Computed values

1. chalcopyrite zinc tin antimonide, Cd on the Zn site (Cd_Zn), 1 out of 8: SCAN (remark: doubtful: it includes the strain energy of another functional's geometry) substitution energy 0.12 eV
2. yttrium tetraboride (YB4) (space group No. 127), Sc on the Y site (Sc_Y), 1 out of 8: PBEsol substitution energy 0.76 eV
3. In2GeSiO7 (space group No. 8), Sn on the In site (Sn_In), 1 out of 6: PBEsol substitution energy 1.15 eV
4. Ti4LaBa3O12 (space group No. 123), Hf on the Ba site (Hf_Ba) (site 2 of 3), 1 out of 6: OFR2 (remark: doubtful: it includes the strain energy of another functional's geometry) substitution energy 2.58 eV
5. Zn3Zr (space group No. 221), Sc on the Zr site (Sc_Zr), 1 out of 8: r2SCAN+SOC substitution energy 0.08 eV
6. B4PAs2Sb (space group No. 25), S on the P site (S_P), 1 out of 8: LDA (remark: doubtful: it includes the strain energy of another functional's geometry) substitution energy 1.60 eV
7. Nb2AlLuO8 (space group No. 1), Ta on the Nb site (Ta_Nb) (6-fold site), 1 out of 6: PBEsol (remark: doubtful: it relaxed to a cell whose proportions differ from the given one's by over 8%) substitution energy -0.58 eV
8. CoCeSi2 (space group No. 63), Al on the Si site (Al_Si) (3-fold site), 1 out of 16: PBEsol substitution energy 1.03 eV
9. TiHf2GeO8 (space group No. 10), Nb on the Hf site (Nb_Hf), 1 out of 4: r2SCAN (remark: doubtful) substitution energy 2.85 eV
10. TiAg4Te4 (space group No. 121), Sb on the Ti site (Sb_Ti), 1 out of 4: GAM substitution energy 1.83 eV
11. BiPdDy (space group No. 216), Ag on the Pd site (Ag_Pd), 1 out of 8: PET-OMat-S (machine-learned potential) substitution energy 1.50 eV
12. anti-CdI2-type dititanium oxide, W on the Ti site (W_Ti), 1 out of 18: AM05 (remark: doubtful: it includes the strain energy of another functional's geometry) substitution energy 2.42 eV